Simulation summary

shandite-type Ni$_3$In$_2$S$_2$, r2SCAN-relaxed structure; PBEsol + Boltzmann transport with a constant relaxation time (remark: the same calculation in r2SCAN missed its lab check on Hall coefficients for a constant mean free path; so anisotropic that a polycrystal's value can lie far from the mean); weak-field ordinary Hall coefficient at 295 K with the magnetic field along the a axis: -3.96 ×10⁻¹⁰ m³/C; low-field ordinary R$_H$ (295 K, H ∥ c): 0.596 ×10⁻¹⁰ m³/C; low-field ordinary Hall constant at 295 K, averaged over field directions (positive if hole-like): -2.44 ×10⁻¹⁰ m³/C
gaseous InFBr, name: bromofluoroindium; ωB97M-V without VV10//ωB97X-D3(BJ) (remark: not checked against measurements); mean static electronic polarizability ⟨α⟩: 9.35 Å^3
gaseous MoEtCl4⁻, triplet, anion of: tetrachloro(ethyl)molybdenum; ωB97X-D3(BJ); Mo–C distance (center to ligand): 2.084 angstrom; smallest molybdenum–chlorine internuclear separation (central atom to ligand): 2.279 angstrom; center-to-ligand d$_{max}$(Mo–Cl): 2.395 angstrom; smallest angle subtended at molybdenum by its carbon and chlorine neighbours: 87 deg; largest carbon–molybdenum–chlorine bond angle: 119 deg; Cl-Mo-Cl bond angle (min.): 91 deg
pristine RuAl(110), surface Al atom (bonded to 6 Ru and 3 Al, and to S of the adsorbate; 0.2 Å below the adsorbate-free surface's top heavy atom) beside intact adsorbed thiophene, θ = 1.00 nm⁻²; r2SCAN ΔSCF on r2SCAN+rVV10 geometries (remark: its lab check passed, but had no case like this; at best metastable, as a reacted form is lower); Al 2p3/2 binding energy shift relative to the substrate peak: 0.66 eV; Al 2p3/2 CLS in the initial-state approximation, relative to the substrate peak: 0.76 eV; ΔBE_final(Al 2p3/2) vs. substrate peak: -0.10 eV
otherwise clean Si(001)-2×1 with one Sb atom in the nearest top site of the same kind that isn't bonded to the site, reaction Cl* + H* → HCl(g) (recombinative desorption) at the two atoms of one dimer (Si-Cl and Si-H), lateral cell area of 2.36 nm²; r2SCAN+rVV10 (remark: not checked against measurements); ΔE$_{rxn}$ (separated products): 2.98 eV; reaction energy, final state = products on the surface before desorption: 2.66 eV; desorption energy of the gas-phase product: 0.31 eV
gas-phase reaction [In(OEt)]2 → 2 In(OEt); a collision-limit estimate on r2SCAN-D4//PBE0-D3(BJ) (remark: not checked against measurements); log10(k∞,max/s⁻¹) at 200 °C: 1.5; log10(k∞,max/s⁻¹) at 300 °C: 4.5; log10(k∞,max/s⁻¹) at 400 °C: 6.6
two-atom system of uncharged Te and I in free space, for the lowest-energy unrestricted determinant found; scalar-relativistic r2SCAN; 2M_S at R = 1.5 Å: 1; 2M_S at R = 1.6 Å: 1; 2M_S at R = 1.8 Å: 1; 2M_S at R = 2 Å: 1; 2M_S at R = 2.2 Å: 1; 2M_S at R = 2.4 Å: 1
D023 Al3Zr(114) / 7.7 O atoms per nm² / D023 Al3Zr(114) junction, layers listed bottom to top, parallel close-packed rows, the two electrodes aligned; LAK + Landauer transport (remark: the same calculation in r2SCAN missed its lab check on sharp joins of pure metals; an idealized interface); resistance-area product: 2.57 fΩ m²; average probability of electron reflection: 49.5 %; specific Landauer conductance (per unit area): 0.1921 ×10¹⁵ S/m²
unsupported (001) nanosheet comprising 6 cationic layers of t-HfO$_2$ (P42/nmc), indexing cell 3.6 Å × 3.6 Å × 5.2 Å, HF uptake of 1 per 25 Å² per side; PBEsol on r2SCAN+rVV10 geometries (remark: not checked against measurements; the film left that phase as it relaxed, and what it became depends on the search; sensitive to the arrangement of H); magnitude of the vacuum-level offset between the two faces: 0.19 eV
half-reaction [SnF(OH)$_4$(H$_2$O)]⁻(aq) + 2 H⁺(aq) + 2 e⁻ → [SnF(OH)$_2$]⁻(aq) + 3 H$_2$O; ωB97M-V/SMD//B3LYP-D4 with 12 explicit outer waters plus a DLPNO-CCSD(T) correction found without them (remark: the method's mean absolute error on like measurements is 0.09 V); standard-state reduction potential referenced to SHE: -0.02 V
the gas-phase dissociative ionization e⁻ + CF3COOH → CF3CO + OH⁺ + 2 e⁻, parent molecule: trifluoroacetic acid; PBE0-D3(BJ)//ωB97X-D3(BJ); thermodynamic threshold energy at 0 K: 17.59 eV
gas-phase reaction Se(SiH3)Cl → SeCl + SiH3; a collision-limit estimate on CCSD(T)//PBE0-D3(BJ) (remark: not checked against measurements); log10(k∞,max/s⁻¹) at 200 °C: -15.2; log10(k∞,max/s⁻¹) at 300 °C: -9.6; log10(k∞,max/s⁻¹) at 400 °C: -5.6
reaction [Ru(C$_2$H$_4$NO$_2$)(H$_2$O)$_4$]²⁺ ⇌ [Ru(C$_2$H$_4$NO$_2$)(OH)(H$_2$O)$_3$]⁺ + H⁺ in aqueous solution, ligand, in any protonation state: glycinate; r2SCAN-D4/SMD//B3LYP-D4 with 12 explicit outer waters (remark: the same calculation in ωB97M-V/SMD missed its lab check; the method's mean absolute error on like measurements is 2.6 log units); acid ionization constant (pK_a) at 25 °C: -3.0
clean Mo(110) surface after uptake of 7.2 N atoms/nm², reaction N(g) → N(surface), A = 0.84 nm² per surface cell; r2SCAN+rVV10 (remark: this method missed its lab check); ΔE$_r$ averaged over coverage from 0 to this value: -6.71 eV
gas-phase reaction SiCl3(CH2CH2CH3) + Si(NH2)(OSiH3)3 → Si(OSiH3)3(NHSiCl2(CH2CH2CH3)) + HCl, second reactant: a molecular model of an amino group on oxide; surface modeled: silicon oxynitride; transition-state theory with Eckart tunneling on PW6B95-D3(BJ)//ωB97X-D3(BJ) (remark: not checked against measurements); decadic logarithm of the reaction rate constant in cm³ per molecule per second at 100 °C in the high-pressure limit: -24.1; decadic logarithm of the reaction rate constant in cm³ per molecule per second at 200 °C in the high-pressure limit: -22.9; decadic logarithm of the reaction rate constant in cm³ per molecule per second at 300 °C in the high-pressure limit: -22.1; decadic logarithm of the reaction rate constant in cm³ per molecule per second at 400 °C in the high-pressure limit: -21.5
wet-etch step in which aqueous H$_2$O$_2$ breaks the Y-O bond of the Y$_2$O$_3$ cluster model Y(OH)F(H$_2$O)-OY(OH)$_2$(H$_2$O) while keeping its own O-O bond, microsolvated by 3 extra waters, 1 mol/L etchant, metal binds the entering ligand first; ωB97M-V/SMD//B3LYP-D4 (remark: this method missed its lab check; includes the metal's uptake of water; the metal may hold too few waters; forms with a further bridge, which can be much lower, were left out); electronic energy of the pre-reaction complex with respect to the separated reactants: -140.3 kJ/mol; ΔE$_{elec}$ of TS1 (Y–O formation, H transfer) vs. separated reactants: -121.8 kJ/mol; ΔE$_{elec}$ (separated reactants → INT, bond intact, new metal-bound group other than H2O): -174.4 kJ/mol; ΔE(TS2, Y–O cleavage) relative to separated reactants: -129.4 kJ/mol; electronic energy change from the isolated reactants to the product complex: -138.0 kJ/mol
the aqueous cleavage of the Si-N bond of Si(NHSiH3)2(OH)-NHSiH3 (a cluster model of silicon nitride) by NH3, 3 further explicit waters, etchant at 1 mol/L, associative path; ωB97M-V/SMD//B3LYP-D4 (remark: this method missed its lab check; the change with temperature is unreliable; ωB97M-V's Si-N barriers are far below those from measured etch rates); ΔG‡ at 80 °C (maximum rise in G from the reactants or any prior minimum): 100.2 kJ/mol; log10 of the Eyring rate constant per bond (s⁻¹) at 80 °C and 1 M etchant: -2.0
multilayer WS$_2$ with 5 layers in AbA–BcB–AbA–BcB–AbA registry, site order: bottom to top, uppercase = anion; HSE06 on r2SCAN+rVV10 geometries (remark: not checked against measurements); E$_{VBM}$(Γ) − E$_{vac}$ (top side): -5.496 eV; VBM weight on layer 1 from the bottom: 6 %; VBM weight on layer 2 from the bottom: 27 %; VBM weight on layer 3 from the bottom: 35 %; VBM weight on layer 4 from the bottom: 27 %; VBM weight on layer 5 from the bottom: 6 %
zinc-blende indium(III) arsenide, tantalum-on-indium substitution (TaIn), charge state +2, free-carrier scattering neglected, defect concentration 1 × 10²⁰ cm⁻³; r2SCAN + T-matrix and Boltzmann transport (remark: this method missed its lab check on dopants that give free carriers; the change in the bonds probably reaches beyond the atoms calculated; the host's gap nearly or wholly closes in this functional); LTC at 300 K with the defect modelled solely by its mass difference ΔM: 19.1 W/mK
adsorbed Ru(cyclo-CCHCHCHCH) on the (0001) facet of ruthenium; optB88-vdW//rev-vdW-DF2 (remark: the same calculation in rev-vdW-DF2 missed its lab check); formation energy referenced to solid Ru and gas-phase CH$_4$ and H$_2$: 5.46 eV
gas-phase reaction Al(EtCp) → Al(CH3) + cyclo[C(CH2)CHCHCHCH]; PBE0-D3(BJ) (remark: the same calculation in ωB97M-V missed its lab check on main-group barriers; the saddle lies below the separated products); single-step activation enthalpy at 298 K: 256.7 kJ/mol; entropy of activation at 298 K and 1 bar for a single step: 5 J/(mol K)
gas-phase dissociation InMe(OtBu) → InMe + OtBu; ωB97M-V//ωB97X-D3(BJ) (remark: not checked against measurements); energy required to break the bond at T = 0 K: 1.93 eV
random bcc Mo$_{0.833}$Re$_{0.167}$ at a shear displacement of b/2 on the (110) plane (b = 1/2[1$\bar{1}$1]), segregation not included; RPBE on r2SCAN geometries (remark: not checked against measurements); GSF energy: 1192 mJ/m²
decomposition of surface-bound SiH$_2$Cl$_2$ to surface-bound SiH$_2$Cl and chlorine adatom on W(110); harmonic transition-state theory on RPBE//rev-vdW-DF2 (remark: it probably has a faster way to split); log10 of the rate constant of the forward reaction in s⁻¹ at 200 °C: 12.4; log10 of the rate constant of the forward reaction in s⁻¹ at 300 °C: 12.5; log10 of the rate constant of the forward reaction in s⁻¹ at 400 °C: 12.5; log10 of the reverse rate coefficient in s⁻¹ per surface site at 300 °C, for unit coverages of the reacting species: 6.0; log10 of the reactive sticking probability at 300 °C: 0.0
the reaction tmeda* → CH3N(CH3)CH2CHN(CH3)CH3* + H* on Al/Co-terminated CoAl(110), tmeda: tetramethylethylenediamine; rev-vdW-DF2 (remark: this method missed its lab check; the barrier may be too low, as DFT didn't follow the whole path); reaction barrier measured from the adsorbed reactant: 0.58 eV; transition-state energy relative to the gas-phase reactant: -0.78 eV
unsupported (112) nanosheet comprising 8 cationic layers of t-ZrO$_2$ (P42/nmc), (a, b, c) = (3.6, 3.6, 5.2) Å for indexing, 2:1 Cl-for-O exchange on both faces, 1 O replaced per face per 37 Å² cell; one-shot HSE06 on r2SCAN+rVV10 orbitals and geometries (remark: not checked against measurements); energy of the uncleaved crystal above the bulk monoclinic phase (space group P21/c): 96.6 meV per cation
amorphous SiO2 with 4.1 OH per nm², HfCl4 adsorbed on a full inhibitor layer of (dimethylamino)trimethylsilane (bound by SiMe3(NMe2) + H* → SiC3H9* + C2H7N; 2.8 per nm²), 1.45 nm² cell; transition-state theory on optB88-vdW//r2SCAN+rVV10 (remark: not checked against measurements; one patch of a glass that a learned potential made; the slab has a lower form; with estimated vibrations); Arrhenius E$_{des}$ for intact molecular desorption at 250 °C: 0.54 eV; log10(k$_{des}$/s⁻¹) for molecular desorption at 150 °C: 10.0; log10(k$_{des}$/s⁻¹) for molecular desorption at 250 °C: 11.3; log10(k$_{des}$/s⁻¹) for molecular desorption at 350 °C: 12.1
dissociative ionization of gaseous PClBr$_2$ into PClBr + Br⁺ + 2 e⁻ by electron impact; ωB97M-V//ωB97X-D3(BJ) (remark: not checked against measurements); thermodynamic threshold energy at 0 K: 14.27 eV
the gas-phase reaction AlH2(OiPr) → AlH + iPrOH; PBE0-D3(BJ) (remark: not checked against measurements); heat of reaction at 298 K (ΔH, negative if exothermic): 250.6 kJ/mol; ΔS of reaction at T = 298 K and p = 1 bar: 141 J/(mol K)
dysprosium(III) oxide [Ia$\bar{3}$], zirconium-on-dysprosium substitution (ZrDy), lattice site of multiplicity 8 and Wyckoff letter a, bonded to 6 O, bond lengths averaging 2.28 Å; DD-RSH-CAM (remark: a lower state may be missing; a further charge may be stable; this method missed its lab check); highest stable charge q: 1 e; lowest stable charge state: -1 e
gas-phase dissociative electron attachment e⁻ + GaHMeCl → GaMeCl⁻ + H; ωB97M-V//ωB97X-D3(BJ) (remark: not checked against measurements); thermodynamic threshold energy at 0 K: 1.40 eV
F⁻ attack on a Si(CH$_3$)(NH$_2$)$_2$-NHSiH$_3$ cluster representing SiCN with Si–N bond rupture in aqueous medium, 3 additional explicit H₂O, etchant at 1 mol L⁻¹, associative reaction path; PBE0-D3(BJ)/SMD//B3LYP-D4 (remark: this method missed its lab check; ωB97M-V's Si-N barriers are far below those from measured etch rates); ΔG‡ at 25 °C (maximum rise in G from the reactants or any prior minimum): 84.0 kJ/mol; log10 of the Eyring rate constant per bond (s⁻¹) at 25 °C and 1 M etchant: -1.9